DFT results

Task: estimate the hybrid DFT (HSE06) result for Cu2HgSiTe3S [Pc, no. 7].
Answer: average Hg-site bond length (4 nearest neighbors) 2.840 Å